| Crystal | Space group | System | Method | Result |
|---|---|---|---|---|
| BiLa2O2 | I4/mmm | niobium on the bismuth site (Nb_Bi), substituted fraction x = 1/5 | vdW-DF3-opt1 | average DOS within approximately ±0.4 eV of the Fermi level 0.386 states/eV per atom |
| VZrO4F | C2/m | neutral vacant fluorine site (Va_F), relative to the pure elements, supercell of 28 atoms | GGA-PBEsol | energy of formation 3.97 eV |
| ScSi2TaO8 | I-4 | hafnium on the scandium site (Hf_Sc), substituted fraction x = 1/4 | DFT-LDA | net magnetic moment of the simulation cell (spin only) 1 μB; maximum site-projected spin moment 0.102 μB |
| NbCaO4 | P-1 | (110) surface plane, thickness t = 3.7 Å | r²SCAN | calculated lowest direct band-gap energy E_dir 3.259 eV |
| CaHOAt | C2/m | (010) surface, 6.2 Å film | r²SCAN | surface energy per unit area 0.37 J m-2 |
| RhPtPd2Ga2 | - | (110) film, about 7 Å thick (on the ordered crystal's own axes), with Sn for the outermost Ga | SG4 | average DOS within approximately ±0.2 eV of the Fermi level 0.580 states/eV per atom |
| AgCNTe | Pnnm | - | GGA-PBEsol | formation enthalpy 0.43 eV per atom |
| Al3Ag5 | R3m | (11-20) surface plane, thickness t = 5.8 Å | GGA-PBEsol | work function Φ 4.21 eV |